monoclinic (P21/c) ZrO2 with Y on 12.5% of the cation sites, Si on 6.25% of the cation sites and compensating vacancies on 3.12% of the O sites, stress-free, one quasi-random Zr26Y4Si2O62 cell by GGA-PBEsol (remark: not checked against measurements) -> mean optical permittivity 4.93
tetragonal (P42/nmc) HfO2 with Ag on 6.25% of the cation sites and compensating vacancies on 4.69% of the O sites, stress-free, one quasi-random Hf30Ag2O61 cell by r²SCAN+rVV10 (remark: not checked against measurements; the tetragonal cell is distorted, and is tetragonal only on average) -> mean optical permittivity 4.69
tetragonal polymorph of HfO₂ (P42/nmc) with 12.5% of its cations replaced by Y, one cation plane normal to the polar phase's b axis being filled before the adjacent one is started, and 3.12% of its O sites left vacant to balance the charge, unstrained Hf₂₈Y₄O₆₂ supercell by HSE (remark: not checked against measurements; the tetragonal cell is distorted, and is tetragonal only on average) -> mean optical permittivity 4.32
P21/c HfO₂ with Se substituting for 6.25% of the anions, unstrained Hf₃₂O₆₀Se₄ supercell by GGA-PBEsol (remark: not checked against measurements) -> mean optical permittivity 5.53
monoclinic (P21/c) Hf0.75Zr0.25O2 with Ge on 6.25% of the cation sites, stress-free, one quasi-random Hf23Zr7Ge2O64 cell by r²SCAN+rVV10 (remark: not checked against measurements) -> mean optical permittivity 4.62
t-Hf₀.₂₅Zr₀.₇₅O₂:Sr (P42/nmc) with 6.25% Sr on the cation sublattice and 3.12% charge-compensating V_O on the O sublattice, fully relaxed, single Zr₂₃Hf₇Sr₂O₆₂ SQS by GGA-PBEsol (remark: not checked against measurements; the tetragonal cell is distorted, and is tetragonal only on average; nearer to cubic than to tetragonal) -> mean optical permittivity 5.34
m-phase HfO₂ (P21/c) containing yttrium at 6.25% and phosphorus at 6.25% of all cations, fully relaxed, single Hf₂₈Y₂P₂O₆₄ SQS by r²SCAN (remark: not checked against measurements) -> mean optical permittivity 4.36
Y,Cl-codoped t-ZrO₂ (P42/nmc) with 6.25% Y on the cation sublattice and 3.12% Cl on the anion sublattice, fully relaxed, single Zr₃₀Y₂O₆₂Cl₂ SQS by HSE (remark: not checked against measurements; the tetragonal cell is distorted, and is tetragonal only on average) -> mean optical permittivity 4.63